aqueous conversion of [Bi(NH3)4(H2O)4]³⁺ (distorted dodecahedral, singlet) to [Bi(NH3)4]³⁺ (seesaw, singlet), balanced by liquid water by r²SCAN-D4/SMD//B3LYP-D4 with no outer waters (remark: not checked against measurements) -> standard Gibbs energy change at 25 °C 13.6 kJ/mol
aqueous conversion of [Mn(NH2OH)2(H2O)4]²⁺ (octahedral, sextet, ligand bound by 1 O on N and 1 amine N, protonated at O on N and amine N) to [Mn(NH2OH)2(H2O)4]²⁺ (octahedral, sextet, ligand bound by 2 O on N, protonated at amine N ×2), ligand, in any protonation state: hydroxylamine by ωB97M-V/SMD//B3LYP-D4 with no outer waters (remark: not checked against measurements) -> standard Gibbs energy change at 25 °C 11.4 kJ/mol